Simulation summary

r2SCAN run on RuSbS (P2₁/c) finished: computed VBM–CBM gap = 1.05 eV
r2SCAN+U shifted to the HSE06 gap run on Cr₃MnNa₃O₈ (R-3m) finished: static refractive index n(0) = 2.03, ε∞ = 4.12, 589 nm refractive index = 2.10, long-wavelength refractive-index anisotropy = 0.231, birefringence (λ = 589 nm) = 0.270, Abbe number Vd = 18